Calculated properties

F-43m Li2AgSb(110) on F-43m InSb(110)
functional: r2SCAN+rVV10
W_sep: 1.12 J/m²
smallest cross-interface atomic separation: 2.83 Å
interface dipole barrier: 0.0456 eV

junction between ZnS1−xSex (x = 0.375) and ZnS1−xSex (x = 0.6875) grown on Zn0.625Cd0.375S(001)
functional: HSE06 + SOC
conduction-band offset (ZnS0.3125Se0.6875 minus ZnS0.625Se0.375): -0.0590 eV
valence-band offset (ZnS0.625Se0.375 minus ZnS0.3125Se0.6875): -0.161 eV
calculated energy gap of ZnS0.625Se0.375: 2.78 eV
calculated energy gap of ZnS0.3125Se0.6875: 2.56 eV

P4/nmm LaOBr(001) on Fd-3m Ge(100), fit 4
functional: r2SCAN+rVV10
W_sep: 0.291 J/m²
smallest cross-interface atomic separation: 2.86 Å
interface dipole barrier: -0.245 eV

rhombohedral Ga2CaSb2O7(11-20) slab (R32)
functional: r²SCAN
surface energy per unit area: 0.64 J/m²

I4/mcm BaTe2(112) on P4/mmm K2PtCl4(201)
functional: r2SCAN+rVV10
W_sep: 0.301 J/m²
smallest cross-interface atomic separation: 3.21 Å
interface dipole barrier: 0.711 eV

YOBr on arsenene
functional: r2SCAN+rVV10
adhesion energy: 10.5 meV/Å^2
interlayer distance: 3.61 Å
interfacial dipole step ΔV: -0.123 eV

ZnSe/Zn0.375Mg0.625S on GaAs(001)
functional: HSE06 + SOC
conduction-band offset (Zn0.375Mg0.625S minus ZnSe): 0.374 eV
valence-band offset (ZnSe minus Zn0.375Mg0.625S): 1.16 eV
calculated energy gap of ZnSe: 2.32 eV
calculated energy gap of Zn0.375Mg0.625S: 3.85 eV

P-6m2 TaN(10-10) on P3121 Te(10-10)
functional: r2SCAN+rVV10
remark: this method failed a lab check: work of separation
W_sep: 0.474 J/m²

Cu on InP(001)
functional: r2SCAN with HSE06 band edges
remark: this method failed a lab check: a barrier's change between two contacts on one III–V crystal; this method failed a lab check: a barrier's change between two nitrides or other such compounds on Si or Ge
n-type SBH: 0.322 eV
p-type SBH: 1.01 eV
lab value: Cu on InP: Schottky barrier for electrons = 0.5 eV ((110) face, 300 K, n-type, chemically etched surface, Richardson plot), Schottky barrier for holes = 0.85 eV ((110) face, 300 K, p-type, chemically etched surface, I-V)

P63/mmc Ru(10-11) on Pmmn Ag3Sn(100)
functional: r2SCAN+rVV10
W_sep: 3.21 J/m²
smallest cross-interface atomic separation: 2.63 Å
work function of Ru minus that of Ag3Sn: 0.409 eV

body-centered tetragonal In(110) deposited on cubic Mo3Ge(110), fit 3
functional: r2SCAN+rVV10
W_sep: 3.33 J/m²
smallest cross-interface atomic separation: 2.82 Å
work function of In minus that of Mo3Ge: 0.172 eV

P4/nmm LaOCl(001) on F-43m GaAs(100)
functional: r2SCAN+rVV10
W_sep: 0.490 J/m²
smallest cross-interface atomic separation: 2.82 Å
interface dipole barrier: -0.114 eV